Compound & Symmetry & Method & Result & observed \\
\hline
H1 K1 O4 S1 & P2_12_12_1 & DFT-r2SCAN & theoretical density 2.27 g cm⁻³; ΔE vs. competing phases 20 meV atom⁻¹; cohesive energy 4.15 eV atom⁻¹ & H1 K1 O4 S1 (mercallite, Pbca): density 2.322 g/cm³ \\
UTaN2 (uranium tantalum nitride) & P6_3/mmc & DFT-r2SCAN & theoretical density 15.14 g cm⁻³; ΔE vs. competing phases 282 meV atom⁻¹; cohesive energy 6.95 eV atom⁻¹; density of states at the Fermi level 0.49 per eV per atom & - \\
CsFeO2 (cesium iron oxide) & Ima2 & r2SCAN+U & theoretical density 4.93 g cm⁻³ & - \\
monoclinic InGaO3 & C2/m & DFT-r2SCAN & theoretical density 6.26 g cm⁻³; ΔE vs. competing phases -1 meV atom⁻¹; cohesive energy 4.72 eV atom⁻¹ & - \\